Relaxed structures from a DFT study of W on Si's site at the threading edge (a-type) dislocation in SiC (P63mc)

They can include metastable forms and reference structures, such as a clean host or a free molecule. Learned potentials proposed many of the starting structures, and made any amorphous part.

The defect in the perfect supercell (C240Si239W, charge -2, net moment 4 μB), relaxed in r2SCAN:
480
Lattice="15.3883 -15.992 0 15.3883 15.992 0 0 0 10.0766" pbc="T T T"
Si 16.927 -13.331 0.02
Si 0.001 0.004 0.022
Si 3.077 0.003 0.022
Si 6.156 0.001 -0.001
C 13.846 -13.325 1.883
C 16.927 -13.309 1.909
C 12.311 -10.66 1.887
C 15.385 -10.654 1.883
C 18.47 -10.654 1.883
C 7.696 -7.998 1.887
C 10.772 -7.996 1.887
C 13.848 -7.992 1.886
C 16.927 -7.992 1.886
C 20.006 -7.992 1.886
C 6.159 -5.335 1.887
C 9.235 -5.332 1.886
C 12.311 -5.329 1.886
C 15.389 -5.328 1.886
C 18.466 -5.328 1.886
C 21.544 -5.329 1.886
C 24.62 -5.332 1.886
C 4.622 -2.674 1.885
C 7.698 -2.667 1.886
C 10.774 -2.665 1.886
C 13.851 -2.664 1.886
C 16.927 -2.664 1.886
C 20.004 -2.664 1.886
C 23.081 -2.665 1.886
C 26.157 -2.667 1.886
C 3.095 -0.012 1.911
C 6.165 -0.002 1.885
C 9.238 0 1.887
C 12.314 0.001 1.887
C 15.389 0.001 1.887
C 18.466 0.001 1.887
C 21.541 0 1.887
C 24.617 0 1.887
C 27.691 -0.002 1.885
C 30.76 -0.012 1.911
C 4.62 2.667 1.883
C 7.696 2.665 1.887
C 10.773 2.665 1.887
C 13.85 2.666 1.887
C 16.927 2.666 1.887
C 20.004 2.665 1.887
C 23.081 2.665 1.887
C 26.159 2.665 1.887
C 6.156 5.332 1.887
C 9.233 5.33 1.887
C 12.311 5.33 1.887
C 15.389 5.33 1.887
C 18.466 5.33 1.887
C 21.544 5.33 1.887
C 24.622 5.33 1.887
C 7.694 7.996 1.887
C 10.77 7.994 1.887
C 13.849 7.994 1.887
C 16.927 7.995 1.887
C 20.006 7.994 1.887
C 12.308 10.657 1.887
C 15.388 10.659 1.888
C 18.467 10.659 1.888
C 13.845 13.318 1.884
C 16.928 13.322 1.884
Si 15.387 -14.216 2.523
Si 13.853 -11.553 2.519
Si 16.927 -11.539 2.525
Si 9.235 -8.886 2.518
Si 12.312 -8.886 2.518
Si 15.388 -8.884 2.518
Si 18.466 -8.884 2.518
Si 21.542 -8.886 2.518
Si 7.696 -6.221 2.518
Si 10.773 -6.22 2.518
Si 13.85 -6.219 2.518
Si 16.927 -6.219 2.518
Si 20.005 -6.218 2.518
Si 23.082 -6.22 2.518
Si 6.157 -3.556 2.518
Si 9.234 -3.554 2.518
Si 12.311 -3.553 2.518
Si 15.389 -3.554 2.518
Si 18.466 -3.554 2.518
Si 21.544 -3.553 2.518
Si 24.621 -3.554 2.518
Si 1.539 -0.891 2.525
Si 4.627 -0.895 2.527
Si 7.696 -0.889 2.519
Si 10.773 -0.888 2.518
Si 13.85 -0.888 2.518
Si 16.928 -0.888 2.518
Si 20.005 -0.888 2.518
Si 23.082 -0.888 2.518
Si 26.159 -0.889 2.519
Si 29.227 -0.896 2.527
Si 3.08 1.776 2.523
Si 6.152 1.774 2.519
Si 9.231 1.776 2.519
Si 12.31 1.777 2.518
Si 15.388 1.777 2.518
Si 18.466 1.777 2.518
Si 21.544 1.777 2.518
Si 24.623 1.776 2.519
Si 27.703 1.774 2.519
Si 4.613 4.439 2.519
Si 7.691 4.44 2.519
Si 10.77 4.442 2.518
Si 13.849 4.443 2.518
Si 16.928 4.443 2.518
Si 20.006 4.442 2.518
Si 23.085 4.442 2.518
Si 26.164 4.44 2.519
Si 9.231 7.106 2.518
Si 12.31 7.107 2.518
Si 15.388 7.108 2.518
Si 18.466 7.108 2.518
Si 21.545 7.107 2.518
Si 10.771 9.771 2.518
Si 13.849 9.774 2.519
Si 16.927 9.775 2.519
Si 20.006 9.774 2.519
Si 12.309 12.437 2.518
Si 15.389 12.441 2.519
Si 18.466 12.441 2.519
C 15.376 -14.211 4.407
C 13.85 -11.548 4.413
C 16.927 -11.53 4.399
C 9.235 -8.887 4.412
C 12.311 -8.884 4.413
C 15.387 -8.877 4.412
C 18.467 -8.877 4.412
C 21.543 -8.884 4.413
C 7.698 -6.224 4.412
C 10.774 -6.22 4.412
C 13.849 -6.215 4.412
C 16.927 -6.215 4.411
C 20.005 -6.215 4.412
C 23.08 -6.22 4.412
C 6.164 -3.562 4.411
C 9.238 -3.557 4.412
C 12.313 -3.553 4.412
C 15.389 -3.552 4.412
C 18.465 -3.552 4.412
C 21.541 -3.553 4.412
C 24.616 -3.557 4.412
C 1.539 -0.903 4.408
C 4.635 -0.901 4.401
C 7.704 -0.892 4.411
C 10.777 -0.889 4.412
C 13.852 -0.888 4.412
C 16.927 -0.887 4.412
C 20.003 -0.888 4.412
C 23.077 -0.889 4.412
C 26.15 -0.892 4.412
C 29.219 -0.901 4.401
C 3.09 1.781 4.407
C 6.158 1.774 4.414
C 9.236 1.776 4.413
C 12.312 1.776 4.413
C 15.389 1.777 4.413
C 18.465 1.777 4.413
C 21.542 1.776 4.413
C 24.619 1.775 4.413
C 27.697 1.773 4.414
C 4.615 4.444 4.414
C 7.694 4.441 4.413
C 10.772 4.441 4.413
C 13.85 4.442 4.413
C 16.927 4.442 4.413
C 20.005 4.442 4.413
C 23.083 4.441 4.413
C 26.16 4.441 4.413
C 9.231 7.105 4.413
C 12.31 7.105 4.413
C 15.388 7.106 4.413
C 18.466 7.106 4.413
C 21.545 7.105 4.413
C 10.768 9.768 4.412
C 13.848 9.77 4.413
C 16.927 9.771 4.413
C 20.007 9.77 4.413
C 12.303 12.43 4.412
C 15.386 12.435 4.415
C 18.468 12.435 4.415
Si 13.854 -13.33 5.041
Si 16.928 -13.337 5.039
Si 12.316 -10.665 5.038
Si 15.393 -10.661 5.037
Si 18.461 -10.661 5.037
Si 7.698 -7.998 5.037
Si 10.775 -7.997 5.037
Si 13.851 -7.994 5.037
Si 16.927 -7.994 5.036
Si 20.003 -7.994 5.037
Si 6.159 -5.334 5.037
Si 9.236 -5.333 5.037
Si 12.312 -5.331 5.036
Si 15.389 -5.331 5.036
Si 18.466 -5.331 5.036
Si 21.543 -5.331 5.036
Si 24.619 -5.333 5.036
Si 4.622 -2.664 5.036
Si 7.698 -2.667 5.036
Si 10.773 -2.665 5.037
Si 13.851 -2.665 5.037
Si 16.927 -2.665 5.037
Si 20.004 -2.665 5.036
Si 23.081 -2.665 5.037
Si 26.157 -2.667 5.037
Si 0.008 0.003 5.042
Si 3.069 0.004 5.043
Si 6.157 -0.006 5.038
Si 9.235 -0.003 5.037
Si 12.313 -0.001 5.037
Si 15.389 0 5.037
Si 18.466 -0.001 5.037
Si 21.542 -0.001 5.037
Si 24.619 -0.003 5.037
Si 27.698 -0.006 5.038
Si 4.612 2.662 5.041
Si 7.69 2.662 5.039
Si 10.771 2.665 5.037
Si 13.849 2.666 5.037
Si 16.927 2.666 5.037
Si 20.006 2.666 5.037
Si 23.084 2.664 5.037
Si 26.165 2.662 5.039
Si 6.15 5.327 5.038
Si 9.229 5.328 5.037
Si 12.309 5.329 5.037
Si 15.388 5.331 5.037
Si 18.466 5.331 5.037
Si 21.546 5.329 5.037
Si 24.625 5.328 5.037
Si 7.691 7.995 5.037
Si 10.769 7.994 5.037
Si 13.848 7.996 5.037
Si 16.927 7.998 5.037
Si 20.007 7.996 5.037
Si 12.307 10.659 5.037
Si 15.387 10.663 5.038
Si 18.468 10.664 5.038
Si 13.844 13.328 5.036
Si 16.927 13.332 5.041
C 13.845 -13.327 6.928
C 16.928 -13.163 6.876
C 12.307 -10.657 6.926
C 15.373 -10.628 6.926
C 18.482 -10.627 6.925
C 7.697 -8.001 6.925
C 10.771 -7.995 6.925
C 13.843 -7.983 6.924
C 16.927 -7.987 6.924
C 20.011 -7.983 6.924
C 6.164 -5.344 6.925
C 9.236 -5.333 6.925
C 12.31 -5.326 6.925
C 15.388 -5.326 6.925
C 18.466 -5.326 6.925
C 21.545 -5.326 6.925
C 24.619 -5.332 6.925
C 4.641 -2.699 6.923
C 7.703 -2.671 6.925
C 10.776 -2.665 6.925
C 13.851 -2.664 6.925
C 16.927 -2.663 6.925
C 20.004 -2.664 6.925
C 23.079 -2.665 6.925
C 26.152 -2.67 6.925
C 3.232 -0.087 6.882
C 30.625 -0.086 6.881
C 6.196 -0.003 6.925
C 9.25 -0.001 6.925
C 12.317 0.001 6.925
C 15.39 0.001 6.925
C 18.464 0.001 6.925
C 21.537 0.001 6.925
C 24.605 -0.001 6.925
C 27.659 -0.003 6.926
C 4.622 2.664 6.929
C 7.701 2.666 6.926
C 10.775 2.665 6.926
C 13.851 2.665 6.926
C 16.928 2.665 6.925
C 20.003 2.665 6.926
C 23.08 2.665 6.925
C 26.154 2.666 6.926
C 6.159 5.335 6.926
C 9.234 5.33 6.926
C 12.311 5.329 6.926
C 15.389 5.329 6.926
C 18.466 5.329 6.925
C 21.543 5.329 6.925
C 24.621 5.33 6.925
C 7.695 7.997 6.925
C 10.77 7.991 6.925
C 13.849 7.992 6.926
C 16.928 7.992 6.926
C 20.006 7.992 6.926
C 12.302 10.648 6.925
C 15.387 10.654 6.926
C 18.468 10.654 6.926
C 13.826 13.293 6.924
C 16.928 13.323 6.933
W 1.54 0.884 7.508
Si 12.312 -12.44 7.553
Si 15.384 -12.411 7.556
Si 18.472 -12.409 7.555
Si 10.774 -9.773 7.556
Si 13.844 -9.759 7.555
Si 16.927 -9.768 7.555
Si 20.011 -9.759 7.555
Si 9.234 -7.109 7.554
Si 12.309 -7.104 7.554
Si 15.388 -7.106 7.553
Si 18.467 -7.106 7.553
Si 21.546 -7.104 7.554
Si 4.626 -4.456 7.555
Si 7.697 -4.444 7.556
Si 10.773 -4.44 7.555
Si 13.849 -4.44 7.556
Si 16.927 -4.44 7.555
Si 20.005 -4.44 7.555
Si 23.082 -4.44 7.555
Si 26.158 -4.444 7.555
Si 3.112 -1.803 7.559
Si 6.161 -1.779 7.555
Si 9.236 -1.777 7.553
Si 12.312 -1.777 7.555
Si 15.389 -1.777 7.554
Si 18.466 -1.777 7.554
Si 21.543 -1.777 7.555
Si 24.619 -1.777 7.553
Si 27.694 -1.778 7.555
Si 4.648 0.875 7.562
Si 7.711 0.888 7.555
Si 10.777 0.888 7.556
Si 13.852 0.889 7.556
Si 16.927 0.89 7.556
Si 20.003 0.889 7.556
Si 23.078 0.889 7.556
Si 26.144 0.888 7.555
Si 29.209 0.877 7.562
Si 6.154 3.552 7.553
Si 9.232 3.552 7.556
Si 12.311 3.553 7.555
Si 15.388 3.553 7.556
Si 18.466 3.553 7.555
Si 21.544 3.553 7.555
Si 24.623 3.552 7.556
Si 7.693 6.219 7.556
Si 10.77 6.217 7.556
Si 13.849 6.219 7.556
Si 16.927 6.219 7.556
Si 20.006 6.219 7.556
Si 23.085 6.217 7.556
Si 9.232 8.883 7.555
Si 12.307 8.878 7.555
Si 15.389 8.883 7.556
Si 18.466 8.883 7.556
Si 21.548 8.878 7.555
Si 13.84 11.536 7.555
Si 16.928 11.552 7.557
Si 15.355 14.19 7.558
C 12.308 -12.436 9.449
C 13.846 -9.766 9.45
C 20.009 -9.766 9.45
C 15.387 -7.104 9.449
C 18.466 -7.104 9.45
C 9.235 -1.776 9.45
C 24.619 -1.776 9.45
C 6.158 3.557 9.45
C 13.847 11.543 9.45
C 15.387 -12.431 9.453
C 18.467 -12.432 9.452
C 10.77 -9.771 9.451
C 16.927 -9.768 9.451
C 9.233 -7.107 9.45
C 12.309 -7.103 9.45
C 21.545 -7.103 9.45
C 4.619 -4.449 9.45
C 7.695 -4.444 9.451
C 10.772 -4.44 9.45
C 13.849 -4.44 9.45
C 16.927 -4.44 9.45
C 20.005 -4.44 9.45
C 23.082 -4.44 9.45
C 26.159 -4.443 9.45
C 3.082 -1.781 9.455
C 6.158 -1.778 9.451
C 12.312 -1.775 9.45
C 15.389 -1.775 9.45
C 18.465 -1.775 9.45
C 21.542 -1.775 9.45
C 27.696 -1.778 9.451
C 4.624 0.887 9.456
C 7.701 0.89 9.45
C 10.776 0.889 9.451
C 13.851 0.89 9.451
C 16.927 0.89 9.451
C 20.003 0.89 9.451
C 23.078 0.889 9.451
C 26.153 0.89 9.45
C 29.23 0.887 9.456
C 9.235 3.555 9.451
C 12.312 3.554 9.451
C 15.389 3.554 9.451
C 18.465 3.554 9.451
C 21.542 3.554 9.45
C 24.619 3.555 9.451
C 7.696 6.221 9.451
C 10.772 6.218 9.451
C 13.849 6.218 9.451
C 16.927 6.218 9.451
C 20.005 6.218 9.451
C 23.082 6.218 9.451
C 9.233 8.885 9.45
C 12.309 8.881 9.451
C 15.388 8.882 9.451
C 18.466 8.882 9.451
C 21.545 8.881 9.451
C 16.927 11.546 9.452
C 15.384 14.212 9.454
C 1.539 0.887 9.604
Si 13.854 -13.329 10.072
Si 12.312 -10.662 10.074
Si 15.387 -10.662 10.073
Si 18.467 -10.662 10.073
Si 7.695 -7.997 10.075
Si 10.772 -7.996 10.074
Si 13.848 -7.995 10.074
Si 16.927 -7.997 10.073
Si 20.006 -7.995 10.074
Si 6.155 -5.332 10.075
Si 9.233 -5.33 10.074
Si 12.31 -5.329 10.074
Si 15.388 -5.331 10.073
Si 18.466 -5.33 10.074
Si 21.545 -5.329 10.074
Si 24.622 -5.33 10.074
Si 4.616 -2.666 10.075
Si 7.693 -2.664 10.074
Si 10.771 -2.664 10.074
Si 13.849 -2.664 10.074
Si 16.927 -2.665 10.074
Si 20.005 -2.664 10.074
Si 23.083 -2.664 10.074
Si 26.161 -2.664 10.074
Si 9.234 0.002 10.075
Si 12.311 0.001 10.074
Si 15.389 0.001 10.074
Si 18.466 0.001 10.074
Si 21.543 0.001 10.074
Si 24.621 0.002 10.074
Si 27.698 0.002 10.075
Si 4.612 2.663 10.072
Si 7.692 2.665 10.074
Si 10.771 2.666 10.075
Si 13.849 2.666 10.074
Si 16.927 2.666 10.075
Si 20.005 2.666 10.074
Si 23.083 2.666 10.075
Si 26.162 2.665 10.074
Si 6.154 5.33 10.074
Si 9.232 5.33 10.075
Si 12.31 5.331 10.075
Si 15.388 5.331 10.075
Si 18.466 5.331 10.075
Si 21.544 5.331 10.074
Si 24.623 5.33 10.075
Si 7.694 7.996 10.074
Si 10.771 7.995 10.075
Si 13.849 7.996 10.075
Si 16.927 7.997 10.075
Si 20.005 7.996 10.075
Si 12.31 10.661 10.075
Si 15.389 10.663 10.075
Si 18.466 10.663 10.075
Si 13.85 13.326 10.074
Si 16.927 13.332 10.073

The defect in the perfect supercell (C240Si239W, charge +2), relaxed in r2SCAN:
480
Lattice="15.3883 -15.992 0 15.3883 15.992 0 0 0 10.0766" pbc="T T T"
Si 13.834 -13.257 0.013
Si 16.943 -13.257 0.013
Si 12.303 -10.64 0
Si 15.388 -10.635 0
Si 18.473 -10.64 0
Si 10.77 -7.989 -0.001
Si 13.848 -7.985 -0.001
Si 16.928 -7.985 -0.001
Si 20.006 -7.989 -0.001
Si 6.164 -5.337 -0.001
Si 24.613 -5.337 -0.001
Si 4.64 -2.679 0
Si 7.705 -2.669 -0.001
Si 23.071 -2.669 -0.001
Si 26.136 -2.679 0
Si 3.146 -0.022 0.013
Si 6.178 -0.004 0.001
Si 9.242 -0.001 -0.001
Si 24.598 -0.004 0
Si 27.63 -0.022 0.013
Si 4.631 2.674 0.001
Si 7.702 2.667 -0.001
Si 26.145 2.674 0.001
Si 13.848 7.987 -0.001
Si 16.928 7.987 -0.001
Si 20.009 7.989 -0.001
Si 12.296 10.643 0
Si 15.388 10.643 0.001
Si 18.48 10.643 0.001
Si 13.796 13.278 0.013
Si 16.98 13.278 0.013
C 13.845 -13.319 1.889
C 16.932 -13.319 1.889
C 12.307 -10.657 1.887
C 15.388 -10.656 1.888
C 18.469 -10.657 1.887
C 7.694 -7.997 1.887
C 10.771 -7.994 1.887
C 13.849 -7.993 1.887
C 16.928 -7.993 1.887
C 20.006 -7.994 1.887
C 6.157 -5.333 1.887
C 9.234 -5.33 1.887
C 12.311 -5.329 1.887
C 15.388 -5.329 1.887
C 18.465 -5.329 1.887
C 21.543 -5.331 1.887
C 24.619 -5.333 1.887
C 4.621 -2.668 1.888
C 7.697 -2.666 1.887
C 10.773 -2.665 1.887
C 13.85 -2.665 1.887
C 16.927 -2.665 1.887
C 20.003 -2.665 1.887
C 23.079 -2.666 1.887
C 26.155 -2.668 1.888
C 0 -0.001 1.912
C 3.086 0 1.889
C 6.161 0 1.887
C 9.236 0 1.887
C 12.312 0 1.887
C 15.388 0 1.887
C 18.465 0 1.887
C 21.54 0 1.887
C 24.615 0 1.887
C 27.69 0 1.889
C 4.62 2.667 1.887
C 7.696 2.665 1.887
C 10.773 2.665 1.887
C 13.85 2.665 1.887
C 16.927 2.665 1.887
C 20.003 2.665 1.887
C 23.08 2.666 1.887
C 26.157 2.667 1.887
C 6.157 5.331 1.887
C 9.233 5.33 1.887
C 12.311 5.329 1.887
C 15.388 5.329 1.887
C 18.465 5.329 1.887
C 21.543 5.33 1.887
C 24.62 5.331 1.887
C 7.694 7.995 1.887
C 10.771 7.993 1.887
C 13.849 7.993 1.887
C 16.927 7.993 1.887
C 20.005 7.993 1.887
C 12.308 10.656 1.887
C 15.388 10.657 1.887
C 18.468 10.656 1.887
C 13.845 13.318 1.889
C 16.931 13.318 1.889
Si 15.388 -14.16 2.533
Si 13.844 -11.526 2.523
Si 16.932 -11.526 2.523
Si 9.232 -8.882 2.519
Si 12.308 -8.874 2.52
Si 15.388 -8.871 2.52
Si 18.468 -8.874 2.52
Si 21.544 -8.882 2.519
Si 7.699 -6.221 2.519
Si 10.773 -6.216 2.519
Si 13.85 -6.213 2.519
Si 16.927 -6.213 2.519
Si 20.003 -6.216 2.519
Si 23.078 -6.221 2.519
Si 6.167 -3.56 2.52
Si 9.239 -3.555 2.519
Si 12.313 -3.552 2.519
Si 15.388 -3.551 2.519
Si 18.463 -3.552 2.519
Si 21.537 -3.555 2.519
Si 24.609 -3.56 2.52
Si 1.586 -0.916 2.533
Si 4.64 -0.896 2.523
Si 7.705 -0.891 2.52
Si 10.777 -0.889 2.519
Si 13.851 -0.888 2.519
Si 16.925 -0.888 2.519
Si 19.999 -0.889 2.519
Si 23.071 -0.891 2.52
Si 26.136 -0.896 2.523
Si 29.19 -0.917 2.533
Si 3.093 1.785 2.521
Si 6.165 1.778 2.52
Si 9.238 1.777 2.519
Si 12.313 1.776 2.518
Si 15.388 1.776 2.518
Si 18.463 1.776 2.518
Si 21.538 1.777 2.519
Si 24.611 1.778 2.519
Si 27.684 1.785 2.521
Si 4.623 4.449 2.519
Si 7.698 4.443 2.519
Si 10.773 4.44 2.519
Si 13.85 4.439 2.518
Si 16.927 4.439 2.519
Si 20.003 4.44 2.519
Si 23.078 4.443 2.519
Si 26.154 4.449 2.519
Si 9.231 7.105 2.519
Si 12.309 7.102 2.519
Si 15.388 7.101 2.519
Si 18.467 7.102 2.519
Si 21.545 7.105 2.519
Si 10.764 9.765 2.52
Si 13.846 9.762 2.52
Si 16.93 9.762 2.52
Si 20.012 9.765 2.52
Si 12.292 12.421 2.523
Si 15.388 12.42 2.521
Si 18.484 12.421 2.523
C 15.388 -14.213 4.415
C 13.849 -11.545 4.413
C 16.927 -11.545 4.413
C 9.233 -8.884 4.413
C 12.31 -8.882 4.413
C 15.388 -8.881 4.413
C 18.466 -8.882 4.413
C 21.543 -8.884 4.413
C 7.695 -6.22 4.413
C 10.772 -6.218 4.413
C 13.849 -6.217 4.413
C 16.927 -6.217 4.413
C 20.004 -6.218 4.413
C 23.081 -6.22 4.413
C 6.158 -3.555 4.413
C 9.235 -3.554 4.413
C 12.311 -3.553 4.413
C 15.388 -3.553 4.413
C 18.465 -3.553 4.413
C 21.541 -3.554 4.413
C 24.618 -3.556 4.413
C 1.541 -0.89 4.415
C 4.621 -0.891 4.414
C 7.697 -0.889 4.413
C 10.773 -0.889 4.413
C 13.85 -0.888 4.413
C 16.926 -0.888 4.413
C 20.003 -0.889 4.413
C 23.079 -0.889 4.413
C 26.155 -0.891 4.413
C 29.235 -0.89 4.415
C 3.079 1.778 4.412
C 6.157 1.777 4.413
C 9.234 1.776 4.413
C 12.311 1.776 4.413
C 15.388 1.776 4.413
C 18.465 1.776 4.413
C 21.542 1.776 4.413
C 24.619 1.777 4.413
C 27.697 1.778 4.412
C 4.617 4.443 4.413
C 7.694 4.442 4.413
C 10.772 4.442 4.413
C 13.849 4.441 4.413
C 16.927 4.441 4.413
C 20.004 4.442 4.413
C 23.082 4.442 4.413
C 26.159 4.443 4.413
C 9.232 7.107 4.413
C 12.31 7.106 4.413
C 15.388 7.106 4.413
C 18.466 7.106 4.413
C 21.544 7.107 4.413
C 10.769 9.771 4.413
C 13.848 9.771 4.413
C 16.928 9.771 4.413
C 20.007 9.771 4.413
C 12.306 12.435 4.414
C 15.388 12.436 4.412
C 18.47 12.435 4.414
Si 13.838 -13.314 5.029
Si 16.938 -13.314 5.029
Si 12.303 -10.652 5.037
Si 18.473 -10.652 5.037
Si 15.388 -10.65 5.037
Si 7.693 -7.996 5.037
Si 10.769 -7.992 5.037
Si 13.848 -7.989 5.037
Si 16.928 -7.989 5.037
Si 20.007 -7.992 5.037
Si 6.159 -5.335 5.037
Si 9.235 -5.33 5.037
Si 12.311 -5.328 5.037
Si 15.388 -5.327 5.037
Si 18.465 -5.328 5.037
Si 21.541 -5.33 5.037
Si 24.617 -5.335 5.037
Si 4.626 -2.671 5.037
Si 7.701 -2.667 5.037
Si 10.775 -2.665 5.037
Si 13.85 -2.664 5.037
Si 16.926 -2.664 5.037
Si 20.001 -2.665 5.037
Si 23.075 -2.667 5.037
Si 26.15 -2.671 5.037
Si 0 0 5.023
Si 3.095 0.002 5.029
Si 6.167 0.001 5.037
Si 9.239 0 5.037
Si 12.313 0 5.037
Si 15.388 0 5.037
Si 18.463 0 5.037
Si 21.537 0 5.037
Si 24.609 0.001 5.037
Si 27.682 0.002 5.028
Si 4.628 2.671 5.035
Si 7.701 2.667 5.037
Si 10.775 2.665 5.037
Si 13.85 2.664 5.037
Si 16.926 2.664 5.037
Si 20.001 2.665 5.037
Si 23.075 2.667 5.037
Si 26.148 2.671 5.035
Si 6.161 5.334 5.037
Si 9.236 5.33 5.037
Si 12.312 5.327 5.037
Si 15.388 5.326 5.037
Si 18.465 5.327 5.037
Si 21.541 5.33 5.037
Si 24.616 5.334 5.037
Si 7.694 7.996 5.037
Si 10.771 7.991 5.037
Si 13.849 7.988 5.037
Si 16.927 7.988 5.037
Si 20.006 7.991 5.037
Si 15.388 10.648 5.035
Si 12.306 10.65 5.037
Si 18.47 10.65 5.037
Si 13.843 13.31 5.029
Si 16.933 13.31 5.029
C 13.848 -13.318 6.922
C 16.929 -13.318 6.921
C 12.309 -10.657 6.925
C 15.388 -10.658 6.925
C 18.467 -10.657 6.925
C 7.694 -7.996 6.925
C 10.771 -7.994 6.925
C 13.849 -7.994 6.925
C 16.927 -7.994 6.925
C 20.005 -7.994 6.925
C 6.157 -5.332 6.926
C 9.234 -5.33 6.925
C 12.311 -5.33 6.925
C 15.388 -5.329 6.925
C 18.465 -5.33 6.925
C 21.542 -5.33 6.925
C 24.619 -5.332 6.925
C 4.62 -2.667 6.926
C 7.696 -2.666 6.926
C 10.773 -2.665 6.925
C 13.85 -2.665 6.925
C 16.927 -2.665 6.925
C 20.003 -2.665 6.925
C 23.08 -2.666 6.925
C 26.156 -2.668 6.925
C 0 0 6.939
C 3.087 -0.003 6.921
C 6.16 -0.001 6.925
C 9.235 -0.001 6.925
C 12.312 0 6.925
C 15.388 0 6.925
C 18.465 0 6.925
C 21.541 -0.001 6.925
C 24.616 -0.001 6.925
C 27.69 -0.003 6.921
C 4.619 2.666 6.926
C 7.696 2.665 6.925
C 10.773 2.665 6.925
C 13.85 2.665 6.925
C 16.927 2.665 6.925
C 20.003 2.665 6.925
C 23.08 2.665 6.925
C 26.158 2.666 6.926
C 6.156 5.332 6.925
C 9.233 5.33 6.925
C 12.311 5.329 6.925
C 15.388 5.329 6.925
C 18.466 5.329 6.925
C 21.543 5.33 6.925
C 24.62 5.332 6.925
C 7.694 7.996 6.925
C 10.77 7.994 6.925
C 13.849 7.994 6.925
C 16.927 7.994 6.925
C 20.006 7.994 6.925
C 12.308 10.658 6.925
C 15.388 10.658 6.926
C 18.469 10.658 6.925
C 13.842 13.32 6.922
C 16.934 13.32 6.922
Si 15.388 -12.423 7.549
Si 3.091 -1.785 7.549
Si 27.685 -1.785 7.549
Si 1.567 0.904 7.499
Si 29.21 0.904 7.499
Si 15.388 14.183 7.499
Si 12.297 -12.425 7.551
Si 18.479 -12.425 7.551
Si 10.766 -9.766 7.556
Si 13.846 -9.763 7.556
Si 16.93 -9.763 7.556
Si 20.011 -9.766 7.556
Si 9.232 -7.106 7.557
Si 12.309 -7.103 7.557
Si 15.388 -7.101 7.557
Si 18.467 -7.103 7.557
Si 21.544 -7.106 7.557
Si 4.623 -4.45 7.556
Si 7.698 -4.444 7.557
Si 10.773 -4.441 7.557
Si 13.85 -4.439 7.557
Si 16.926 -4.439 7.557
Si 20.003 -4.441 7.557
Si 23.078 -4.444 7.556
Si 26.154 -4.45 7.555
Si 6.165 -1.779 7.556
Si 9.239 -1.777 7.557
Si 12.313 -1.776 7.557
Si 15.388 -1.776 7.557
Si 18.463 -1.776 7.557
Si 21.538 -1.777 7.556
Si 24.611 -1.779 7.555
Si 4.635 0.893 7.551
Si 7.704 0.89 7.556
Si 10.777 0.888 7.557
Si 13.851 0.888 7.557
Si 16.925 0.888 7.557
Si 20 0.888 7.556
Si 23.072 0.89 7.556
Si 26.141 0.893 7.551
Si 6.165 3.558 7.556
Si 9.238 3.554 7.556
Si 12.313 3.552 7.557
Si 15.388 3.551 7.557
Si 18.464 3.552 7.557
Si 21.538 3.554 7.556
Si 24.611 3.558 7.556
Si 7.698 6.22 7.556
Si 10.773 6.215 7.556
Si 13.85 6.213 7.556
Si 16.927 6.213 7.556
Si 20.003 6.215 7.556
Si 23.079 6.22 7.556
Si 9.231 8.881 7.556
Si 12.308 8.875 7.556
Si 15.388 8.873 7.556
Si 18.468 8.875 7.556
Si 21.545 8.881 7.557
Si 13.845 11.531 7.551
Si 16.932 11.531 7.551
C 12.299 -12.427 9.449
C 15.388 -12.43 9.448
C 18.477 -12.427 9.449
C 3.085 -1.781 9.448
C 27.691 -1.782 9.448
C 1.613 0.931 9.426
C 4.633 0.892 9.449
C 26.143 0.892 9.449
C 29.164 0.93 9.426
C 13.845 11.534 9.449
C 16.931 11.534 9.449
C 15.388 14.13 9.427
C 10.767 -9.769 9.45
C 13.847 -9.768 9.451
C 16.929 -9.768 9.451
C 20.009 -9.769 9.45
C 9.232 -7.107 9.451
C 12.309 -7.106 9.451
C 15.388 -7.105 9.451
C 18.467 -7.106 9.451
C 21.544 -7.107 9.451
C 4.619 -4.447 9.451
C 7.695 -4.443 9.451
C 10.772 -4.442 9.451
C 13.849 -4.441 9.451
C 16.927 -4.441 9.451
C 20.004 -4.442 9.451
C 23.081 -4.443 9.451
C 26.157 -4.447 9.451
C 6.16 -1.778 9.451
C 9.235 -1.777 9.451
C 12.311 -1.777 9.451
C 15.388 -1.776 9.451
C 18.465 -1.777 9.451
C 21.541 -1.777 9.451
C 24.616 -1.778 9.451
C 7.7 0.89 9.45
C 10.774 0.889 9.451
C 13.85 0.888 9.451
C 16.926 0.888 9.451
C 20.002 0.889 9.451
C 23.076 0.89 9.45
C 6.159 3.555 9.45
C 9.235 3.554 9.451
C 12.311 3.553 9.451
C 15.388 3.553 9.451
C 18.465 3.553 9.451
C 21.541 3.554 9.451
C 24.617 3.555 9.45
C 7.695 6.219 9.451
C 10.772 6.217 9.451
C 13.849 6.217 9.451
C 16.927 6.217 9.451
C 20.004 6.217 9.451
C 23.081 6.219 9.451
C 9.232 8.883 9.451
C 12.309 8.878 9.45
C 15.388 8.88 9.45
C 18.467 8.878 9.45
C 21.544 8.883 9.451
W 0 0 10.025
Si 7.695 -7.997 10.075
Si 9.237 -5.33 10.075
Si 12.312 -5.327 10.075
Si 15.388 -5.325 10.075
Si 18.465 -5.327 10.075
Si 21.54 -5.33 10.075
Si 10.776 -2.665 10.075
Si 13.851 -2.664 10.075
Si 16.926 -2.664 10.075
Si 20 -2.665 10.075
Si 12.314 0 10.075
Si 15.388 0 10.075
Si 18.462 0 10.075
Si 21.534 -0.001 10.075
Si 10.775 2.664 10.075
Si 13.85 2.663 10.075
Si 16.926 2.664 10.075
Si 20.001 2.664 10.075
Si 23.074 2.667 10.075
Si 6.16 5.335 10.075
Si 9.235 5.329 10.075
Si 12.311 5.327 10.075
Si 15.388 5.326 10.075
Si 18.465 5.327 10.075
Si 21.542 5.329 10.075
Si 24.616 5.335 10.075
Si 7.693 7.995 10.075
Si 10.768 7.989 10.075
